Crystal, Space group, Case, Method, Strain energy [meV/atom], Applied uniaxial stress (σ > 0 for tension) [GPa]
Sc₂Ti₆N, Fm-3m, -3% strain applied along the [001] axis, CHGNet 0.3.0 (machine-learned potential), 0.923, -0.448